Compound  Symmetry  Functional  Remark  Transverse speed of sound in a polycrystal [km/s]  Elastic Debye temperature [K]
Ba2Sc2CuAgSe6  Pm, No. 6  PET-OMat-S+D3(BJ) (machine-learned potential)  -  2.048  233.4
Li6VSbO8  P2, No. 3  SevenNet-l3i5 (machine-learned potential)  -  3.473  545.0
Ru2Co2NiAl5  Amm2, No. 38  PBEsol  -  4.127  592.6
Cs2Cd2Br5Cl  I4/mmm  PBEsol  -  1.716  179.7
Y4ScSiTe5  C2/m, No. 12  MACE-MPA-0 (machine-learned potential)  -  2.478  261.4
Ta3Ir3RuAl  I4/mmm, No. 139  PET-OMat-S (machine-learned potential)  -  2.400  321.0
Ag7In2Sn  Cm, No. 8  PET-OMat-S (machine-learned potential)  -  1.189  148.8
Mn4CoNi3  Fmm2, No. 42  r2SCAN  not the ground state; doubtful  3.678  563.4
TaVCo  Ima2, No. 46  MACE-MPA-0 (machine-learned potential)  -  2.247  310.6
Nb4B7C  P-6m2  PBEsol  -  5.581  866.0
RuWPt4Al8  C2/m  PET-OMat-S (machine-learned potential)  -  2.710  360.1
Sr2Ni3Pd3Sn  P1, No. 1  PET-OMat-S (machine-learned potential)  -  1.859  233.5
ZnIn2Se2S2  Cmm2, No. 35  PET-OMat-S (machine-learned potential)  -  2.083  231.4
Mg2Cd3S2Se3  Cm  PBEsol  -  1.913  217.0
Ti3Ta2NbGe4  Amm2, No. 38  PET-OMat-S (machine-learned potential)  -  3.177  413.7
Ba3ZnHgP4  Cm  PET-OMAD-S (machine-learned potential)  -  2.192  244.9